formula & symmetry & system & functional & E$_f$ (unrelaxed) [eV] & total moment difference (final − initial) [μ_B] \\
\hline
O$_{12}$Pb$_4$Ti$_3$Zr & I4mm, #107 & neutral $\mathrm{V_{Ti}}$, 2a position, fractional coordinates 0, 0, 0.77, titanium-rich environment & r²SCAN & 17.11 & 2 \\
Ga$_2$LaNi & Cmmm, #65 & neutral $\mathrm{V_{Ni}}$, nickel-rich environment & r²SCAN & 1.59 & 0.0 \\
AsSY & Pnma, #62 & neutral $\mathrm{V_{S}}$, sulfur-rich environment & r²SCAN & 4.72 & 0.0 \\